Computed values

3C-silicon carbide (F-43m, #216), P_{Si}–B_{C} center, 3C polytype, charge +1, spin 1/2, about Cs symmetry, nucleus: C with 4 Si at 1.89 Å, 6.16 Å from the atom with the most spin, mean of 2 alike by DD-PBE0 on HSE06 geometries (remark: probably depends on the cell's size) -> ¹³C isotropic hyperfine parameter a_iso 2.96 MHz, axial component b of the carbon-13 hyperfine tensor (A∥ = a + 2b) 2.38 MHz, integrated spin magnetization in the atom's Voronoi volume 0.021 electrons